## Rb3ClBr2 in P-3m1
GGA-PBEsol results
volume: 38.3 Å³/atom